First-principles data

We ran r²SCAN on a (110) slab of full-Heusler GaZrCo$_2$ (6.3-Å-thick slab) (remark: doubtful) and found that its WF is 3.98 eV. When a (001) slab of Pt$_3$Li$_2$B [P4$_3$32, cubic] (10.1-Å-thick slab) is calculated with LDA, the WF is 4.59 eV.